Calculations on one H2 molecule in OSG network (SiCOH) of composition Si$_{27}$C$_{18}$O$_{45}$H$_{54}$ with 1.5 silicon atoms per CH3 group (lowest-energy interstitial site of one cell, centre 3.07 Å from the nearest pristine host atom, shortest contact with the host H···O 2.88 Å, static configuration) with r²SCAN+rVV10 (remark: the glass is a bond-switching model) yield a highest harmonic vibrational wavenumber of the guest in the rigid glass of 4360 1/cm, a 2nd largest harmonic wavenumber of the guest species with the host immobilized of 210 1/cm, a 3rd highest guest harmonic frequency in the frozen-host approximation of 150 1/cm and a 4th largest harmonic wavenumber of the guest species with the host immobilized of 140 1/cm.
Calculations on one Ar atom in amorphous Si$_{36}$F$_{8}$O$_{68}$ representing fluorosilicate glass (SiOF) with 7 at.% F (at the TS, bottleneck of one cell, ring = 7 Si + 7 O, d(bottleneck center–nearest atom) = 2.01 Å in the unperturbed host, guest–host d$_{min}$ = 2.72 Å for Ar···O) with r²SCAN+rVV10 (remark: the glass is a bond-switching model) yield a highest harmonic vibrational wavenumber of the guest in the rigid glass of 220 1/cm and a 2nd largest harmonic wavenumber of the guest species with the host immobilized of 160 1/cm.
Calculations on one CO molecule in compacted amorphous SiO$_{2}$ (most stable site in a single supercell, center 2.99 Å from the nearest unperturbed host atom, shortest guest–host distance d(O–O) = 2.91 Å, static) with r²SCAN+rVV10 (remark: the glass is a bond-switching model) yield a highest harmonic vibrational wavenumber of the guest in the rigid glass of 2200 1/cm, a 2nd largest harmonic wavenumber of the guest species with the host immobilized of 190 1/cm, a 3rd highest guest harmonic frequency in the frozen-host approximation of 130 1/cm, a 4th largest harmonic wavenumber of the guest species with the host immobilized of 120 1/cm, a 5th largest harmonic wavenumber of the guest species with the host immobilized of 110 1/cm and a 6th largest harmonic wavenumber of the guest species with the host immobilized of 100 1/cm.
With r²SCAN+rVV10, we obtain for one NH3 molecule in amorphous SiO2 with one OH group to six Si (modelled as Si36O75H6) (at one cell's lowest site, centred 1.99 Å from the nearest atom of the undisturbed glass, closest contact N to H 1.57 Å, at rest) (remark: the glass is a bond-switching model) a highest harmonic vibrational wavenumber of the guest in the rigid glass of 3570 1/cm, a 2nd largest harmonic wavenumber of the guest species with the host immobilized of 3540 1/cm, a 3rd highest guest harmonic frequency in the frozen-host approximation of 3430 1/cm, a 4th largest harmonic wavenumber of the guest species with the host immobilized of 1640 1/cm, a 5th largest harmonic wavenumber of the guest species with the host immobilized of 1630 1/cm and a 6th largest harmonic wavenumber of the guest species with the host immobilized of 1160 1/cm.
Calculations on one NO molecule in hydrogenated amorphous silicon carbonitride (SiCN:H) with 21% H (modelled as Si46N32C26H28) (at one cell's bottleneck, in a ring of 9 Si, 4 C and 5 N atoms, centred 1.43 Å from the nearest atom of the undisturbed glass, closest contact N to H 1.84 Å, at the transition state) with r²SCAN+rVV10 (remark: the glass is a bond-switching model; the search can miss sites where the gas takes an electron or reacts; for the intact gas, which may also react with the glass) yield a highest harmonic vibrational wavenumber of the guest in the rigid glass of 1920 1/cm, a 2nd largest harmonic wavenumber of the guest species with the host immobilized of 340 1/cm, a 3rd highest guest harmonic frequency in the frozen-host approximation of 300 1/cm, a 4th largest harmonic wavenumber of the guest species with the host immobilized of 250 1/cm and a 5th largest harmonic wavenumber of the guest species with the host immobilized of 200 1/cm.
Calculations on one H2O molecule in phosphosilicate glass with one P to eight Si (modelled as Si32P4O74) (at one cell's lowest site, centred 2.3 Å from the nearest atom of the undisturbed glass, closest contact H to O 2.00 Å, at rest) with r²SCAN+rVV10 (remark: the glass is a bond-switching model) yield a highest harmonic vibrational wavenumber of the guest in the rigid glass of 3770 1/cm, a 2nd largest harmonic wavenumber of the guest species with the host immobilized of 3420 1/cm, a 3rd highest guest harmonic frequency in the frozen-host approximation of 1600 1/cm, a 4th largest harmonic wavenumber of the guest species with the host immobilized of 720 1/cm, a 5th largest harmonic wavenumber of the guest species with the host immobilized of 690 1/cm and a 6th largest harmonic wavenumber of the guest species with the host immobilized of 400 1/cm.
With r²SCAN+rVV10, we obtain for one HF molecule in hydrogenated a-Si containing 10 atomic percent hydrogen (represented by H$_{12}$Si$_{108}$) (lowest-energy interstitial site of one cell, centre 2.89 Å from the nearest pristine host atom, shortest contact with the host H···Si 2.28 Å, static configuration) (remark: a learned potential made the glass; for the intact gas, which may also react with the glass) a highest harmonic vibrational wavenumber of the guest in the rigid glass of 3270 1/cm, a 2nd largest harmonic wavenumber of the guest species with the host immobilized of 460 1/cm, a 3rd highest guest harmonic frequency in the frozen-host approximation of 390 1/cm, a 4th largest harmonic wavenumber of the guest species with the host immobilized of 210 1/cm, a 5th largest harmonic wavenumber of the guest species with the host immobilized of 120 1/cm and a 6th largest harmonic wavenumber of the guest species with the host immobilized of 80 1/cm.
Calculations on one CH4 molecule in non-crystalline SiOCN with 11 atom % H (represented by Si$_{40}$O$_{40}$N$_{18}$C$_{10}$H$_{14}$) (in the transition state at the diffusion bottleneck of one model cell, within a ring of 9 silicon, 6 nitrogen and 3 oxygen atoms, centred 1.74 Å from the nearest atom of the undistorted glass, with a closest contact of 1.84 Å between H and H) with r²SCAN+rVV10 (remark: the glass is a bond-switching model) yield a 7th largest harmonic wavenumber of the guest species with the host immobilized of 1360 1/cm, a 8th largest harmonic wavenumber of the guest species with the host immobilized of 1330 1/cm, a 9th largest harmonic wavenumber of the guest species with the host immobilized of 1320 1/cm, a 10th largest harmonic wavenumber of the guest species with the host immobilized of 570 1/cm, a 11th largest harmonic wavenumber of the guest species with the host immobilized of 410 1/cm and a 12th largest harmonic wavenumber of the guest species with the host immobilized of 380 1/cm.
With r²SCAN+rVV10, we obtain for one NH3 molecule in Si$_{30}$C$_{10}$O$_{55}$H$_{30}$ supercell representing OSG (SiCOH) with 1 terminal methyl per 3 Si (lowest-energy interstitial site of one cell, centre 2.28 Å from the nearest pristine host atom, shortest contact with the host N···Si 2.06 Å, static configuration) (remark: the glass is a bond-switching model) a 7th largest harmonic wavenumber of the guest species with the host immobilized of 730 1/cm, a 8th largest harmonic wavenumber of the guest species with the host immobilized of 700 1/cm, a 9th largest harmonic wavenumber of the guest species with the host immobilized of 340 1/cm, a 10th largest harmonic wavenumber of the guest species with the host immobilized of 240 1/cm, a 11th largest harmonic wavenumber of the guest species with the host immobilized of 210 1/cm and a 12th largest harmonic wavenumber of the guest species with the host immobilized of 180 1/cm.
With r²SCAN+rVV10, we obtain for one CO2 molecule in borophosphosilicate glass with three B and two P to 14 Si (modelled as Si28B6P4O75) (at one cell's bottleneck, in a ring of 5 Si, 3 B, 1 P and 9 O atoms, centred 1.69 Å from the nearest atom of the undisturbed glass, closest contact C to O 2.37 Å, at the transition state) (remark: the glass is a bond-switching model) a 7th largest harmonic wavenumber of the guest species with the host immobilized of 210 1/cm and a 8th largest harmonic wavenumber of the guest species with the host immobilized of 150 1/cm.
Calculations on one H2 molecule in amorphous-phase TiO$_{2}$ (lowest-energy interstitial site of one cell, centre 2.57 Å from the nearest pristine host atom, shortest contact with the host H···O 2.33 Å, static configuration) with r²SCAN+rVV10 (remark: a learned potential made the glass) yield a highest harmonic vibrational wavenumber of the guest in the rigid glass of 4380 1/cm, a 2nd largest harmonic wavenumber of the guest species with the host immobilized of 470 1/cm, a 3rd highest guest harmonic frequency in the frozen-host approximation of 410 1/cm, a 4th largest harmonic wavenumber of the guest species with the host immobilized of 350 1/cm, a 5th largest harmonic wavenumber of the guest species with the host immobilized of 260 1/cm and a 6th largest harmonic wavenumber of the guest species with the host immobilized of 140 1/cm.
Calculations on one Ar atom in non-crystalline SiBCN with 8 atom % H (represented by Si$_{28}$B$_{24}$N$_{54}$C$_{8}$H$_{10}$) (transition state at the bottleneck of one simulation cell, in a ring of 8 Si, 3 B and 11 N atoms, centered 1.98 Å from the nearest atom of the unperturbed glass, shortest contact Ar–H 2.27 Å) with r²SCAN+rVV10 (remark: the glass is a bond-switching model) yield a highest harmonic vibrational wavenumber of the guest in the rigid glass of 290 1/cm and a 2nd largest harmonic wavenumber of the guest species with the host immobilized of 150 1/cm.
Calculations on one CH4 molecule in non-crystalline SiC hydrogenated to 42 at.% H (cell formula Si$_{40}$C$_{44}$H$_{60}$) (bottleneck of one cell, centre to nearest atom in the undisturbed glass: 1.1 Å, closest contact: H–H 1.73 Å, transition state) with r²SCAN+rVV10 (remark: the glass is a bond-switching model) yield a highest harmonic vibrational wavenumber of the guest in the rigid glass of 3300 1/cm, a 2nd largest harmonic wavenumber of the guest species with the host immobilized of 3180 1/cm, a 3rd highest guest harmonic frequency in the frozen-host approximation of 3140 1/cm, a 4th largest harmonic wavenumber of the guest species with the host immobilized of 3030 1/cm, a 5th largest harmonic wavenumber of the guest species with the host immobilized of 1570 1/cm and a 6th largest harmonic wavenumber of the guest species with the host immobilized of 1550 1/cm.
With r²SCAN+rVV10, we obtain for one N2 molecule in amorphous-phase Si$_{3}$N$_{4}$ (lowest-energy interstitial site of one cell, centre 2.61 Å from the nearest pristine host atom, shortest contact with the host N···Si 2.21 Å, static configuration) (remark: a learned potential made the glass; for the intact gas, which may also react with the glass) a highest harmonic vibrational wavenumber of the guest in the rigid glass of 2400 1/cm, a 2nd largest harmonic wavenumber of the guest species with the host immobilized of 340 1/cm, a 3rd highest guest harmonic frequency in the frozen-host approximation of 320 1/cm, a 4th largest harmonic wavenumber of the guest species with the host immobilized of 270 1/cm, a 5th largest harmonic wavenumber of the guest species with the host immobilized of 230 1/cm and a 6th largest harmonic wavenumber of the guest species with the host immobilized of 160 1/cm.
With r²SCAN+rVV10, we obtain for one triplet O2 molecule in organosilicate glass (SiCOH) with CH3/Si = 1 (Si$_{22}$C$_{22}$O$_{33}$H$_{66}$ model) (lowest-energy interstitial site of one cell, centre 1.1 Å from the nearest pristine host atom, shortest contact with the host O···H 2.60 Å, static configuration) (remark: the glass is a bond-switching model; the search can miss sites where the gas takes an electron or reacts) a highest harmonic vibrational wavenumber of the guest in the rigid glass of 1640 1/cm, a 2nd largest harmonic wavenumber of the guest species with the host immobilized of 110 1/cm, a 3rd highest guest harmonic frequency in the frozen-host approximation of 90 1/cm, a 4th largest harmonic wavenumber of the guest species with the host immobilized of 80 1/cm, a 5th largest harmonic wavenumber of the guest species with the host immobilized of 50 1/cm and a 6th largest harmonic wavenumber of the guest species with the host immobilized of 50 1/cm.
With r²SCAN+rVV10, we obtain for one N2 molecule in hydrogenated amorphous silicon carbon nitride (SiCN:H) with 39 at.% H (model composition Si$_{36}$N$_{22}$C$_{28}$H$_{54}$) (lowest-energy interstitial site of one cell, centre 2.75 Å from the nearest pristine host atom, shortest contact with the host N···H 2.67 Å, static configuration) (remark: the glass is a bond-switching model) a highest harmonic vibrational wavenumber of the guest in the rigid glass of 2490 1/cm, a 2nd largest harmonic wavenumber of the guest species with the host immobilized of 90 1/cm and a 3rd highest guest harmonic frequency in the frozen-host approximation of 70 1/cm.
Calculations on one H2 molecule in a-C:H (36 at.% H, C$_{96}$H$_{54}$) (most stable site in a single supercell, center 2.41 Å from the nearest unperturbed host atom, shortest guest–host distance d(H–H) = 2.23 Å, static) with r²SCAN+rVV10 (remark: the glass is a bond-switching model) yield a highest harmonic vibrational wavenumber of the guest in the rigid glass of 4320 1/cm, a 2nd largest harmonic wavenumber of the guest species with the host immobilized of 360 1/cm, a 3rd highest guest harmonic frequency in the frozen-host approximation of 330 1/cm, a 4th largest harmonic wavenumber of the guest species with the host immobilized of 230 1/cm, a 5th largest harmonic wavenumber of the guest species with the host immobilized of 170 1/cm and a 6th largest harmonic wavenumber of the guest species with the host immobilized of 170 1/cm.
Calculations on one He atom in amorphous-phase Si$_{4}$O$_{5}$N$_{2}$ (transition state, bottleneck of one cell, ring atoms: 8 Si, 3 N and 5 O, center to nearest atom of unperturbed glass: 1.98 Å, shortest contact: 2.21 Å for He–O) with r²SCAN+rVV10 (remark: a learned potential made the glass) yield a highest harmonic vibrational wavenumber of the guest in the rigid glass of 580 1/cm and a 2nd largest harmonic wavenumber of the guest species with the host immobilized of 240 1/cm.
With r²SCAN+rVV10, we obtain for one CO2 molecule in organosilicate glass (SiCOH) with CH2 as a quarter of its bridges (modelled as Si32C16O48H32) (at one cell's lowest site, centred 3.02 Å from the nearest atom of the undisturbed glass, closest contact O to H 2.64 Å, at rest) (remark: the glass is a bond-switching model) a 7th largest harmonic wavenumber of the guest species with the host immobilized of 60 1/cm, a 8th largest harmonic wavenumber of the guest species with the host immobilized of 40 1/cm and a 9th largest harmonic wavenumber of the guest species with the host immobilized of 30 1/cm.
Calculations on one CO2 molecule in H-free amorphous silicon oxycarbide with 9 at.% C (Si$_{42}$C$_{10}$O$_{64}$ model) (at the TS, bottleneck of one cell, ring = 9 Si + 9 O, d(bottleneck center–nearest atom) = 2.43 Å in the unperturbed host, guest–host d$_{min}$ = 2.52 Å for C···O) with r²SCAN+rVV10 (remark: the glass is a bond-switching model; for the intact gas, which may also react with the glass) yield a 7th largest harmonic wavenumber of the guest species with the host immobilized of 140 1/cm and a 8th largest harmonic wavenumber of the guest species with the host immobilized of 90 1/cm.
With r²SCAN+rVV10, we obtain for one CO2 molecule in a-SiN:H with 20 at.% H (Si$_{44}$N$_{62}$H$_{26}$ model) (lowest-energy interstitial site of one cell, centre 2.11 Å from the nearest pristine host atom, shortest contact with the host O···H 2.07 Å, static configuration) (remark: the glass is a bond-switching model; for the intact gas, which may also react with the glass) a 7th largest harmonic wavenumber of the guest species with the host immobilized of 150 1/cm, a 8th largest harmonic wavenumber of the guest species with the host immobilized of 120 1/cm and a 9th largest harmonic wavenumber of the guest species with the host immobilized of 110 1/cm.
Calculations on one N2 molecule in threefold-coordinated (sp²) amorphous BN (lowest-energy interstitial site of one cell, centre 2.74 Å from the nearest pristine host atom, shortest contact with the host N···B 2.82 Å, static configuration) with r²SCAN+rVV10 (remark: the glass is a bond-switching model; for the intact gas, which may also react with the glass) yield a highest harmonic vibrational wavenumber of the guest in the rigid glass of 2480 1/cm, a 2nd largest harmonic wavenumber of the guest species with the host immobilized of 230 1/cm, a 3rd highest guest harmonic frequency in the frozen-host approximation of 170 1/cm, a 4th largest harmonic wavenumber of the guest species with the host immobilized of 120 1/cm, a 5th largest harmonic wavenumber of the guest species with the host immobilized of 110 1/cm and a 6th largest harmonic wavenumber of the guest species with the host immobilized of 60 1/cm.
With r²SCAN+rVV10, we obtain for one H2 molecule in amorphous-phase TiSi$_{2}$O$_{6}$ (lowest-energy interstitial site of one cell, centre 2.41 Å from the nearest pristine host atom, shortest contact with the host H···O 2.29 Å, static configuration) (remark: a learned potential made the glass) a highest harmonic vibrational wavenumber of the guest in the rigid glass of 4220 1/cm, a 2nd largest harmonic wavenumber of the guest species with the host immobilized of 750 1/cm, a 3rd highest guest harmonic frequency in the frozen-host approximation of 490 1/cm, a 4th largest harmonic wavenumber of the guest species with the host immobilized of 360 1/cm, a 5th largest harmonic wavenumber of the guest species with the host immobilized of 290 1/cm and a 6th largest harmonic wavenumber of the guest species with the host immobilized of 220 1/cm.
With r²SCAN+rVV10, we obtain for one He atom in amorphous-phase ZrO$_{2}$ (at the TS, bottleneck of one cell, ring = 4 Zr + 4 O, d(bottleneck center–nearest atom) = 0.52 Å in the unperturbed host, guest–host d$_{min}$ = 2.23 Å for He···O) (remark: a learned potential made the glass; bonds of the glass change) a highest harmonic vibrational wavenumber of the guest in the rigid glass of 560 1/cm and a 2nd largest harmonic wavenumber of the guest species with the host immobilized of 430 1/cm.
With r²SCAN+rVV10, we obtain for one H2O molecule in a-SiOₓ (x = 1.5, Si$_{44}$O$_{66}$ model) (at the TS, bottleneck of one cell, ring = 8 Si + 6 O, d(bottleneck center–nearest atom) = 2.11 Å in the unperturbed host, guest–host d$_{min}$ = 1.64 Å for H···O) (remark: the glass is a bond-switching model) a highest harmonic vibrational wavenumber of the guest in the rigid glass of 3660 1/cm, a 2nd largest harmonic wavenumber of the guest species with the host immobilized of 3570 1/cm, a 3rd highest guest harmonic frequency in the frozen-host approximation of 1590 1/cm, a 4th largest harmonic wavenumber of the guest species with the host immobilized of 680 1/cm, a 5th largest harmonic wavenumber of the guest species with the host immobilized of 560 1/cm and a 6th largest harmonic wavenumber of the guest species with the host immobilized of 550 1/cm.
Calculations on one H2 molecule in amorphous Al2SiO5 (at one cell's lowest site, centred 2.37 Å from the nearest atom of the undisturbed glass, closest contact H to O 2.27 Å, at rest) with r²SCAN+rVV10 (remark: a learned potential made the glass) yield a highest harmonic vibrational wavenumber of the guest in the rigid glass of 4210 1/cm, a 2nd largest harmonic wavenumber of the guest species with the host immobilized of 670 1/cm, a 3rd highest guest harmonic frequency in the frozen-host approximation of 480 1/cm, a 4th largest harmonic wavenumber of the guest species with the host immobilized of 380 1/cm, a 5th largest harmonic wavenumber of the guest species with the host immobilized of 300 1/cm and a 6th largest harmonic wavenumber of the guest species with the host immobilized of 200 1/cm.